ωB97M-V without VV10//ωB97X-D3(BJ) predicts that gaseous GeCl2(OMe) (name: dichloro(methoxo)germanium) (remark: not checked against measurements) has a mean static electronic polarisability of 11.7 Å³. ωB97M-V without VV10//ωB97X-D3(BJ) predicts that gaseous Y(OMe)2 (name: dimethoxoyttrium) (remark: not checked against measurements) has a mean static electronic polarisability of 21.9 Å³. ωB97M-V without VV10//ωB97X-D3(BJ) gives gaseous SeH(NEtMe) (name: (ethylmethylamido)hydridoselenium) (remark: not checked against measurements) a mean static electronic polarisability of 11.5 Å³. ωB97M-V without VV10//ωB97X-D3(BJ) predicts that gaseous GeH2(PMe3) (name: dihydrido(trimethylphosphine)germanium) (remark: not checked against measurements) has a mean static electronic polarisability of 16.1 Å³.